DFT results

Sr2Fe2OSe2F2 (I4/mmm) (at a pressure of 12 GPa) was studied in PBEsol (remark: without LO-TO splitting), where its highest-frequency Γ mode without LO–TO splitting equals 532 1/cm.
Within PBEsol, MnAg2AuS4 (I-42m) (remark: without LO-TO splitting) is found to have a highest-frequency Γ mode without LO–TO splitting of 401 1/cm.
Within HSE06, ordered Sn0.25Ge0.125Si0.625 (Cmm2) (remark: without LO-TO splitting) is found to have a highest-frequency Γ mode without LO–TO splitting of 466 1/cm.
Sc2Zr2FeRuCo2 (I4mm) ((001)-plane biaxial strain: +1.2%) was studied in PET-OMat-S (machine-learned potential) (remark: without LO-TO splitting), where its highest-frequency Γ mode without LO–TO splitting equals 300 1/cm.
Ca2PBr (R-3m) was studied in PBEsol (remark: without LO-TO splitting), where its highest-frequency Γ mode without LO–TO splitting equals 265 1/cm.
ordered Cd0.75Zn0.25S (P-43m) (at a pressure of 3 GPa) was studied in PBEsol (remark: without LO-TO splitting), where its highest-frequency Γ mode without LO–TO splitting equals 317 1/cm.
Within r²SCAN, ordered Ta0.5Nb0.5Pt (C2/m) ((001)-plane biaxial strain: +2.4%) (remark: without LO-TO splitting) is found to have a highest-frequency Γ mode without LO–TO splitting of 208 1/cm.
HfTi2GaB (P4/mmm) was studied in PBEsol (remark: without LO-TO splitting), where its highest-frequency Γ mode without LO–TO splitting equals 709 1/cm.